{"compound": "a Ge vacancy near the interface of SiO2 on relaxed Si0.25Ge0.75(001)", "system": "2.1 Å into the Si0.25Ge0.75 from interface 2, at a site bonded to 2 Ge + 2 Si", "method": "TASK", "remark": "one site in one model; shallow levels aren't counted; the carrier is trapped on other atoms nearby", "stable charge state q at EF = EV (Si0.25Ge0.75) [e]": 0.00, "stable charge state for the Fermi level at the Si0.25Ge0.75 conduction band minimum [e]": -2}